With PBE, we obtain for the point defect W$_{\mathrm{Ta}}$ in ordered Ta$_{0.5}$Nb$_{0.5}$N [No. 187] (on 1 of 8 sublattice sites) a ΔE$_{sub}$ of 1.60 eV.
Calculations on the point defect Sr$_{\mathrm{K}}$ in KAgO$_2$ [No. 63] (Sr doping level: 25%) with r2SCAN yield a total magnetic moment per cell of 0.999 μB and a largest on-site spin moment of 0.208 μB.
Calculations on a sheet of Bi3SbTe6 [Pm] (1 layer) with HSE06@PBE yield a valence band maximum below the vacuum level of 5.46 eV.
Calculations on a neutral Al-on-Ga antisite in InGaAl2N4 [Pm] (32-atom cell, from the pure elements) with PBE yield a formation enthalpy of -1.93 eV.
With PBE+D3(BJ), we obtain for the (100) surface of alpha-CdSO4 [Pmn21] (6.6 Å film) a calculated minimum direct energy gap of 3.142 eV.
Experiment gives TaN (phase not stated) a work function of 4.3 eV (film, approximate, gate metal). Calculations on the (11-20) surface of θ-TaN [P-6m2] (5.9 Å film) with WC yield a workfunction of 4.03 eV.
Calculations on the point defect N$_{\mathrm{O}}$ (next to 1 Li and 1 W) in Li$_2$CuW$_2$O$_8$ [No. 2] (N doping level: 12.5%) with PBEsol yield a calculated largest gap near E$_F$ of 2.014 eV and a calculated ε(lowest unoccupied) − ε(highest occupied) of 0.419 eV.
Calculations on HfZrSn$_2$S$_8$ [No. 6] with PBE+D3(BJ) yield a directionally averaged hole effective mass (harmonic mean) of 0.595 m0.
Calculations on the (11-20) surface of Al5P2As3 [R3m] (8.0 Å film) with r²SCAN+rVV10 yield an EA of 4.23 eV.
Calculations on AgCuNiSn [No. 31] with PBEsol yield a heat of formation of -0.02 eV per atom.
With PBEsol, we obtain for VWSi$_4$ [No. 65] a min. optical phonon freq. at Γ (imag. as negative) of 177.5 cm-1.
Calculations on Cd3Hg5Zn2Te10 [P1] with PBEsol yield a volumetric mass density of 6.897 g/cm3, an average nearest-neighbor distance ⟨d$_{NN}$⟩ of 2.743 Å, a lattice parameter a of 7.862 Å, a cell length b of 9.053 Å, a length of lattice vector c of 10.18 Å and an average distance d$_{avg}$ from Cd to the 4 nearest atoms of 2.808 Å.